DFT results

Q: What does PBEsol ΔSCF on r2SCAN+rVV10 geometries give for a C atom (in C5H7O2; bonded to 3 H and C; one of 2 alike) of reacted acetylacetone (enol) (split into C5H7O2 (on Hf) and H (on O)) on clean m-HfO2(001) (adsorption density 0.95 nm⁻²) (remark: not checked against measurements; the surface is metastable, as it has a lower form; other products may be lower)?
A: The core-level shift of C 1s with respect to the C bonded to 3 H and C in gaseous acetylacetone, averaged over 2 such atoms is -0.13 eV.